First-principles data

compound; symmetry; case; method; result
PbS₃Sn₂; Immm; -; GGA-PBEsol; V/N 24 Å^3/atom
Te₂Zr; R3̄m; -; DFT-LDA; V/N 29 Å^3/atom
Hf₂O₈TiZr; P4̄2m; +1% equibiaxial strain in (001); r²SCANh; calculated minimum vertical band gap 4.829 eV
AuCo₂Lu₂Mg₃Y; Amm2; -; PET-OMat-S (machine-learned potential); "shear modulus (VRH average) 27.50 GPa; Young's modulus (Voigt–Reuss–Hill average) 72.91 GPa; Hill-averaged Poisson ratio 0.326; polycrystalline longitudinal sound velocity 3.757 km/s; polycrystalline transverse sound velocity 1.910 km/s; Debye temperature from elastic constants 233.9 K"